Simulation summary

| Compound | Space group | System | Theory | Remark | Mean defect scattering rate of 2 THz phonons [ns⁻¹] | Mean defect scattering rate of 3 THz phonons [ns⁻¹] | Mean defect scattering rate of 4 THz phonons [ns⁻¹] | Mean defect scattering rate of 6 THz phonons [ns⁻¹] | Mean defect scattering rate of 8 THz phonons [ns⁻¹] | Mean defect scattering rate of 12 THz phonons [ns⁻¹] |
|---|---|---|---|---|---|---|---|---|---|---|
| 4H-SiC | P63mc | substitutional ruthenium impurity at the silicon site, polytype 4H, site Si_h, charge state 0, N_def = 1E20 cm^-3 | HSE06 (partly with r2SCAN force constants) + T-matrix and Boltzmann transport | the same calculation in r2SCAN missed its lab check; from a small supercell, whose images affect the defect strongly | 0.83 | 9.2 | 200 | 110 | 65 | 76 |